According to r2SCAN with half a core hole, an O atom (neighbours Zn at 2.02 Å (which has 5 O), Ga at 2.07 Å (5 O), In at 2.15 Å (5 O), In at 2.25 Å (6 O)) in non-crystalline In–Ga–Zn oxide with [In]:[Ga]:[Zn] = 2:1:3 (undefected host, quenched structure no. 2, broadening width 1 eV, energies corrected to reproduce the experimental peak in ZnO) (remark: such values missed their lab check; a learned potential made the glass) has an oxygen K-edge XAS onset (0.25 Mb cross-section threshold) of 531.60 eV, an intensity-weighted mean energy of the O K-edge absorption (528–548 eV) of 538.53 eV, a 1st peak energy in O K-XANES (of 3 peaks) of 535.1 eV, an E$_{peak}$ (O K-edge XAS, 2nd of 3 peaks) of 537.7 eV and an energy position of peak 3 of 3 in the O K-edge absorption spectrum of 541.1 eV.

According to LDA, Sr$_{5}$Ti$_{4}$O$_{13}$:Ba (Ruddlesden-Popper structure, 2 Ba in place of Sr per 2 f.u.) (lowest arrangement found, stress-free, space group Aea2, the ideal Ruddlesden-Popper cell's axes a ≤ b) (remark: the same calculation in r2SCAN+rVV10 missed its lab check; functionals disagree on whether it's polar; the cell is polar, so this may be a frozen ferroelectric's response) has a frequency of the soft mode polarized along a of 33 cm^-1, a soft-mode frequency along the b axis of 33 cm^-1, a soft TO mode frequency for E ∥ c of 176 cm^-1, a proportion of the ionic dielectric response along a arising from the soft phonon of 0.48, a fractional soft-mode contribution to ε$_{ion}$ along b of 0.48 and a soft-mode fraction of the ionic dielectric tensor component ε$_{ion}$,cc of 0.24.

According to ωB97M-V//ωB97X-D3(BJ), the gas-phase dissociative ionization e⁻ + MgCp(tBu) → MgCp + tBu⁺ + 2 e⁻ (remark: not checked against measurements) has a thermochemical threshold at 0 K of 8.80 eV.

According to LC-ωPBE-D3(BJ)/SMD//B3LYP-D4, the hydrolysis of the Si–O bond of Si(CH$_{3}$)(OH)$_{2}$-OSiH$_{3}$ (a low-k organosilicate cluster model) in aqueous solution (direct path (no adduct), 1 extra explicit water, pure water) (remark: this method missed its lab check) has a ΔG‡(25 °C, largest rise from reactants or any earlier minimum) of 128.3 kJ/mol and a common logarithm of the transition-state theory (TST) rate per bond per second in pure water at 25 °C of -9.7.